Calculated properties

compound & space group & case & functional & remark & result \\
\hline
BeRbCl$_3$ & C2/m & point defect Cl$_{i}^{×}$, 30 atoms per supercell, pure elements as reference & HSE & - & ΔE$_f$ 1.32 eV \\
TiZr$_2$HfSi$_8$ & Amm2 & - & TM & - & N(E) within ~0.4 eV of E$_F$ 0.282 states/eV per atom \\
CaMgSc4O8 & R3m & Cd substituting for Sc (4-fold site), 1 in 16 & r²SCAN & - & net μ$_{spin}$ per cell 1 μ_B; highest spin magnetic moment among all atomic sites 0.142 μ_B \\
Pt$_2$Sn$_2$S$_7$Te & Cm & point defect V$_{S}^{×}$ (site 5 of 5), 24 atoms per supercell, pure elements as reference & DFT-LDA & doubtful: it includes the strain energy of another functional's geometry & ΔE$_f$ 2.30 eV \\
PtCoMnV & P$\bar{1}$ & - & r²SCAN & doubtful & unit-cell edge length a 3.655 Å; unit-cell parameter b 3.788 Å; c 3.860 Å; mass density 11.18 g/cm³; ⟨d$_{NN}$⟩ 2.631 Å; mean bond length at the Mn site for 12-fold coordination 2.665 Å \\
MnNa$_2$GeO$_4$ & Pc & point defect Sb$_{Mn}$, 1 out of 4 & GGA-PBEsol & doubtful: the moment doesn't fit the electron count, so bands are partly filled on this k-mesh & net μ$_{spin}$ per cell 14.87 μ_B; highest spin magnetic moment among all atomic sites 4.028 μ_B \\
Ga$_2$PAs & Pmc2$_1$ & - & GGA-PBEsol & - & reciprocal of the direction-averaged inverse hole effective mass 0.180 mₑ \\
TiFe4Au & F-43m & W substituting for Ti, 1 in 4 & LAK & doubtful & N(E) within ~0.4 eV of E$_F$ 0.649 states/eV per atom; spin polarisation of the electronic states near the Fermi level -34.77 %; net μ$_{spin}$ per cell 36.33 μ_B; highest spin magnetic moment among all atomic sites 2.781 μ_B \\
Hf3TiPd2 & P4mm & - & AM05 & - & N(E) within ~0.4 eV of E$_F$ 0.728 states/eV per atom \\
CuAgScY (110) & F$\bar{4}$3m & 4.8 Å thin film & GGA-PBEsol & - & work function 3.31 eV \\
Co3Si & P63/mmc & Sb substituting for Si, 1 in 6 & mBEEF & - & N(E) within ~0.4 eV of E$_F$ 0.914 states/eV per atom \\
Ta4Nb4Co & I4/mmm & - & r²SCAN & - & cell volume per atom 17.2 A^3/atom \\